First-principles data

formula & system & method & remark & infrared intensity gained (per cell, as that of one line of the same height) [km/mol] \\
\hline
Si(001)-2×1 with all other surface sites capped by H & gain peak (mostly the umbrella of CH3 bonded to Ge) in the infrared difference spectrum (after less before, reacting groups only, field normal to the surface, 20 cm-1 line width) of the step SiH3CH3(g) → SiH3* + CH3* (at neighbouring atoms of two dimers in one row (bare Ge and bare Ge)), cell covering 2.4 square nanometres & r2SCAN+rVV10 & not checked against measurements; this method's intensities are noisy on Si and Ge, and weak ones by twofold or more; the product may have lower forms & 2.6 \\
amorphous SiO$_{2}$ with 4.1 OH/nm² & gain peak (mostly the bend of OH bonded to Hf and Si) in the infrared difference spectrum (after less before, reacting groups only, field normal to the surface, 20 cm-1 line width) of the step O-H* + HfCl4 → O-HfCl3* + HCl, cell covering 1.5 square nanometres & r2SCAN+rVV10 & not checked against measurements; one small patch, and a learned potential made the glass; the product may have lower forms & 89 \\